Calculated properties

Crystal & Symmetry & Case & Functional & Smallest titanium–aluminum separation at maximum stress between atoms that were neighbours at zero strain [Å] & max. Ti-Al interatomic distance at max. stress (zero-strain neighbor list) [Å] & Smallest titanium–nitrogen separation at maximum stress between atoms that were neighbours at zero strain [Å] & max. Ti-N interatomic distance at max. stress (zero-strain neighbor list) [Å] & min. Al-Al distance at max. stress (neighbors defined at zero strain) [Å] & Maximum Al-Al distance at maximum stress among pairs that are neighbors at zero strain [Å] \\
\hline
AlTi$_{2}$N & P6$_{3}$/mmc & MAX-phase structure, in shear on (0001) along [1-100], other stresses relaxed & r2SCAN & 2.73 & 3.20 & 2.02 & 2.12 & 2.96 & 2.98 \\